Task: estimate the r²SCAN result for In2Ti2Ta2N3 (R-3m).
Answer: G 102 GPa and Young's modulus of elasticity 259 GPa

Q: What does r²SCAN give for Hf₆Lu₇N₁₄Sc (R3̄)?
A: The G is 176 GPa and the Young's modulus of elasticity is 421 GPa.